Simulation summary

At the HISS level, a vacancy of O next to interstitial H in β-Ga2O3 (C2/m) (on the O site with 4 Ga neighbours at a mean 2.01 Å, net spin 0 μB at charge +3 and 1 μB at charge +2, in a metastable form at charge +2) (remark: one charge is never the lowest (negative U); the pair isn't bound at some charges; such values missed their lab check) shows a vertical photoionisation energy for electron release from charge state +2 of 2.32 eV.

According to B2GP-PLYP-D3(BJ)//ωB97X-D3(BJ), the gas-phase reaction e + RuHCl$_{3}$ → RuHCl$_{2}$ + Cl⁺ + 2e (remark: not checked against measurements; a ground state's spin is unsure) has a thermochemical threshold at 0 K of 15.50 eV.

At the transition-state theory on HSE06-D3(BJ)//r2SCAN+rVV10 level, the reaction O-H* + HfCp2Cl2 → O-Hf(C5H5)2Cl* + HCl (HfCp2Cl2 = dichlorobis(cyclopentadienyl)hafnium) at a full inhibitor layer of acetic acid (bound by AcOH + OH* → C2H3O2* + H2O; 6.7 per nm²), less one molecule per cell, on amorphous HfO2 with 6.7 OH per nm² (1.19 nm² cell, gas at 10 Pa) (remark: not checked against measurements; a lower path may exist; a surface atom is drawn up, over an unknown barrier; an unconfirmed saddle; one patch of a glass that a learned potential made; with estimated vibrations) shows a log10 of net reaction events per site per second at 150 °C, disregarding competing reactions of -17.2, a log10 of net reaction events per site per second at 250 °C, disregarding competing reactions of -14.0 and a log10 of net reaction events per site per second at 350 °C, disregarding competing reactions of -11.8.

At the optB88-vdW//r2SCAN+rVV10 level, the reaction MoCp2H2 → C10H11Mo* + H* (by C-H scission; MoCp2H2 = bis(cyclopentadienyl)dihydridomolybdenum) at a full inhibitor layer of bis(dimethylamino)dimethylsilane (bound by SiMe2(NMe2)2 → SiC6H17N2* + ½ H2; 2.0 per nm²) on bare Mo(110) (1.54 nm² cell) (remark: not checked against measurements; the inhibitors move aside, over an unknown barrier; the top may be a constrained point on the way into the layer) shows a TS energy relative to separated reactants of 0.87 eV and a transition-state destabilization by the inhibitor (positive if raised), inhibited minus uninhibited surface at their respective best sites of 3.42 eV.

At the r2SCAN on HSE06 geometries level, the (C$_{Al}$–V$_{O}$) defect complex in sapphire (aluminum(III) oxide) (charge 0, spin 1/2, about C1 symmetry, nucleus: O with 1 C at 1.47 Å and 3 Al at 1.90 to 2.21 Å, 1.47 Å from the atom with the most spin) (remark: this charge is never the stable one) shows a quadrupolar coupling constant χ of oxygen-17 of -7.56 MHz and a net spin within the atom's Voronoi cell of 0.048 electrons.

According to DFT (r2SCAN), B segregated at the Σ3 (111)[1-10] symmetric tilt grain boundary in fcc Rh (0.75 nm² per solute atom) (remark: not checked against measurements; the host has moments that may be an artifact) has a free surface segregation energy E$_{seg}$ (bulk Rh interstitial reference, most stable site on either fracture surface, exothermic negative) of -0.32 eV.

According to hybrid DFT (HSE06), a C dangling bond back-bonded to three Si atoms near the interface of SiO$_{2}$ on the polar faces of 4H-SiC (model 3) (0.8 Å into the 4H-SiC from interface 2, the C face, (000-1), of 4H-SiC against SiO2, total charge 0, reaction: C• + H2 → C-H + H) (remark: one path at one site in one model; this method missed its lab check) has an initial-state energy relative to the isolated neutral dangling bond and gas-phase H$_{2}$ of 0.26 eV, an apparent activation energy relative to the separated neutral dangling bond and gas-phase H$_{2}$ of 0.85 eV, a final-state energy, E$_{FS}$, with the bare neutral dangling bond and H$_{2}$ in the gas phase as the energy zero of 0.30 eV and a ΔE(∞), reactants and products each at infinite separation of 0.15 eV.

According to PBEsol ΔSCF on r2SCAN+rVV10 geometries, an F atom (bonded to Si of the surface) of reacted F2 (split into CH3F (with CH3 from the slab, with no bond to the surface) and F (on Si)) on CH$_{3}$-terminated α-cristobalite SiO$_{2}$(101) (4.9 Si-CH$_{3}$/nm²) (adsorbed at a surface density of 0.61 × 10¹⁴ per cm²) (remark: its lab check passed, but had no case like this; other products may be lower) has a F 1s binding energy (referenced to the vacuum level of the adsorbate-free surface, calibrated to one measured line) of 691.58 eV.

According to hybrid DFT (HSE06), wurtzite GaN with 41.7% La on the cation sublattice (stress-free, Ga$_{28}$La$_{20}$N$_{48}$ SQS supercell, one configuration) (remark: this method missed its lab check) has a calculated band gap (counting any defect levels) of 2.2 eV.

At the r2SCAN-D4//ωB97X-D3(BJ) level, the gas-phase dissociative ionization e⁻ + AlBr3(NHMe2) → AlBr2(NHMe2)⁺ + Br + 2 e⁻ (remark: not checked against measurements) shows a thermochemical threshold at 0 K of 10.45 eV.

According to rev-vdW-DF2, the reaction CH2CCHC* → CH2CCC* + H* on Co/Si-terminated CoSi(100) has a breaking C-H bond distance at the TS of 1.81 Å, a ν$_{imag}$ of the transition state (magnitude, slab frozen) of 589 cm^-1, a total net Bader charge of the adsorbed species in the TS geometry of -2.47 e and an E$_{ZPE}$(TS) − E$_{ZPE}$(IS) of -0.15 eV.

According to hybrid DFT (HSE06), a B$_{C}$ center in 4H-carborundum (4H polytype, charge 0, spin 1/2, on the quasi-cubic site of C, about C1 symmetry, nucleus: Si with 3 C at 1.87 to 1.90 Å and 1 B at 1.99 Å, 1.99 Å from the atom with the most spin) (remark: the isotropic part lacks core polarization) has a Fermi-contact hyperfine coupling a for silicon-29 of -25.3 MHz and an A$_{dip}$(²⁹Si) (A∥ = A$_{iso}$ + 2A_dip) of -20.2 MHz.